| compound | system | theory | remark | result |
|---|---|---|---|---|
| hydroxylated monoclinic HfO2(-111) surface (2.3 terminal OH/nm², 2.3 bridging OH/nm²) | Cl atom (bonded to B, and to Hf of the surface; one of 2 alike) of intact adsorbed BCl3, θ = 0.76 nm⁻² | PBEsol ΔSCF on r²SCAN+rVV10 geometries | its lab check passed, but had no case like this; a bond of the surface opens | Cl 2p3/2 binding energy (referenced to the vacuum level of the adsorbate-free surface, calibrated to one measured line) 204.14 eV |
| Al2O3(0001) (α phase, clean surface) | Cl atom (bonded to Si; one of 3 alike) of intact adsorbed SiCl4, θ = 0.73 nm⁻² | PBEsol ΔSCF on r²SCAN+rVV10 geometries | its lab check passed, but had no case like this; at best metastable, as a reacted form is lower | Cl 2p3/2 binding energy (referenced to the vacuum level of the adsorbate-free surface, calibrated to one measured line) 206.24 eV |
| SiO2(101) (α-cristobalite, single SiOH: 4.9 nm⁻²) | Cl atom (in Cl3H2HfO3Si; bonded to Si; one of 3 alike) of the adsorbed product of the step Hf-O-H* + SiCl4 → Hf-O-SiCl3* + HCl (earlier: HfCl4 binds at O-H and loses Cl as HCl, then H2O replaces the grafted group's Cl with OH, releasing HCl (three times)), θ = 0.61 nm⁻² | r²SCAN ΔSCF on r²SCAN+rVV10 geometries | its lab check passed, but had no case like this; the product may have lower forms | Cl 2p3/2 binding energy (referenced to the vacuum level of the adsorbate-free surface, calibrated to one measured line) 205.68 eV |
| bare amorphous InGaZnO4 | Cl atom (bonded to Si, and to Zn of the surface) of intact adsorbed Si2Cl6, coverage 0.86 per nm² | r²SCAN ΔSCF on r²SCAN+rVV10 geometries | its lab check passed, but had no case like this; one small patch, and a learned potential made the glass; at best metastable, as a reacted form is lower | Cl 2p3/2 binding energy (referenced to the vacuum level of the adsorbate-free surface, calibrated to one measured line) 205.86 eV |
| Ir(111) with a quarter monolayer of O adsorbed at fcc hollows in a (2×2) pattern | Cl atom (bonded to Ir of the surface) of reacted Si2Cl6 (split into Cl2Si (on Ir and O), Cl3OSi (with O from the slab, on Ir) and Cl (on Ir)), θ = 0.98 nm⁻² | r²SCAN ΔSCF on r²SCAN+rVV10 geometries | its lab check passed, but had no case like this; other products may be lower | E_B(Cl 2p3/2) (E_F = 0, calibrated to one experimental line) 196.94 eV |
| Ru(0001) with one hcp-bound O atom per four top-layer Ru atoms (2×2 periodicity) | Cl atom (bonded to 3 Ru of the surface) of reacted SiMe3Cl (split into C3H9Si (on O) and Cl (on Ru)), θ = 0.99 nm⁻² | RPBE ΔSCF on r²SCAN+rVV10 geometries | its lab check passed, but had no case like this; other products may be lower | E_B(Cl 2p3/2) (E_F = 0, calibrated to one experimental line) 198.62 eV |
| Mo(110) surface with a 1/2 ML (2×1) oxygen overlayer in threefold sites | Cl atom (in Cl4Si2; bonded to Si; one of 4 alike) of reacted Si2Cl6 (split into Cl4Si2 (on O) and 2 × Cl (on Mo)), θ = 0.89 nm⁻² | PBEsol ΔSCF on r²SCAN+rVV10 geometries | its lab check passed, but had no case like this; other products may be lower | E_B(Cl 2p3/2) (E_F = 0, calibrated to one experimental line) 199.98 eV |
| hydroxylated wurtzite ZnO(0001) surface with 5.6 OH per nm² in bridge sites | Cl atom (bonded to Zn of the surface) of reacted SiMe3Cl (split into C3H9Si (on O) and Cl (on Zn)), θ = 0.92 nm⁻² | PBEsol ΔSCF on r²SCAN+rVV10 geometries | its lab check passed, but had no case like this; the slab has an unscreened polarization field; the slab's own field lowers the top's lines by roughly 0.2 eV against the substrate's; other products may be lower | Cl 2p3/2 binding energy (referenced to the vacuum level of the adsorbate-free surface, calibrated to one measured line) 201.63 eV |
| Si(100)-(2×1), with one F on each dimer atom | Cl atom (in AlCl2; bonded to Al; Cl-Al 2.13 Å) of reacted AlCl3 (split into AlCl2F (with F from the slab, on F) and Cl (on Si)), coverage 0.85 per nm² | HSE06 ΔSCF on r²SCAN+rVV10 geometries | its lab check passed, but had no case like this; other products may be lower | Cl 2p3/2 binding energy (referenced to the vacuum level of the adsorbate-free surface, calibrated to one measured line) 204.92 eV |
| (10-10) surface of β-Si3N4 with NH2 and NH coverages of 4.5 and 4.5 nm⁻² | Cl atom (no bond to the surface; accepting 3 H bonds from N) of reacted HCl (split into Cl (with no bond to the surface) and H (on N)), θ = 0.76 nm⁻² | r²SCAN ΔSCF on r²SCAN+rVV10 geometries | its lab check passed, but had no case like this; other products may be lower | Cl 2p3/2 binding energy (referenced to the vacuum level of the adsorbate-free surface, calibrated to one measured line) 201.39 eV |
| bare, unpassivated (110) RuAl | Cl atom (bonded to Al and 2 Ru of the surface) of reacted SiH2Cl2 (split into ClSi (on Ru), 2 × H (on Ru) and Cl (on Al and Ru)), θ = 1.00 nm⁻² | PBEsol ΔSCF on r²SCAN+rVV10 geometries | its lab check passed, but had no case like this; other products may be lower | E_B(Cl 2p3/2) (E_F = 0, calibrated to one experimental line) 198.97 eV |